Q: What does PET-OMat-S (machine-learned potential) give for Ni3PtPd2FeMn (Pmmm)?
A: The mixing enthalpy with respect to Pmmm MnFePt3Ni3 and Pmmm MnFePd3Ni3 is 8.929 meV atom⁻¹.